r2SCAN+rVV10 predicts that orthorhombic BaNH(110) surface (Pnma, #62) has a surface formation energy of 0.42 J m-2.
r²SCAN gives tetragonal CaNi<sub>4</sub>Ge<sub>2</sub> (P4<sub>2</sub>/mnm, #136) a calculated band gap of 0.00 eV.
HSE06 gives monoclinic Ca<sub>5</sub>S<sub>3</sub>Cl<sub>4</sub> (C2/m, #12) a calculated band gap of 4.51 eV.
PBEsol predicts that solute Cd in host Ag (T = 750 °C, −1.5 GPa applied) (remark: positive pressure is hydrostatic tension) has a relaxation volume of the solute of 1.99 Å³ and an attempt frequency ν<sub>0</sub> of 1.95 THz.
rev-vdW-DF2 predicts that monoclinic PdSnF<sub>8</sub> (C2/m, #12) has a V/N of 13.3 Å^3/atom.
PBEsol predicts that HfO2: the (−111) surface of monoclinic HfO2 with 3 O and 2 H added, structure 13740a has a total energy change from the initial state of -1.28 eV.
r2SCAN+rVV10 predicts that PbSi2O6 (P42/mnm) has a net magnetic moment μ of 0.00 μ_B/atom.
r2SCAN+rVV10 gives KRaAs (F-43m) a V/N of 41.2 Å^3/atom.
vdW-DF-cx predicts that monoclinic BeGeCl<sub>4</sub> (P2<sub>1</sub>/m, #11) has a V/N of 24.3 Å^3/atom.
r2SCAN+rVV10 predicts that monoclinic Cs<sub>3</sub>ScICl<sub>5</sub> (C2/c, #15) has a ΔH<sub>f</sub> of -2.35 eV atom⁻¹.
PBEsol gives AlIn<sub>3</sub>P<sub>4</sub> on −0.5%-strained AlGa<sub>3</sub>As<sub>2</sub>Sb<sub>2</sub> (anion first, with Zn–Se pairs) a barrier strain magnitude of 1.53 %.
PBEsol predicts that GaN: the GaN(10−10) surface with 2 O and 1 H added, and 1 N removed, structure dad515 has a total energy change from the initial state of 0.10 eV.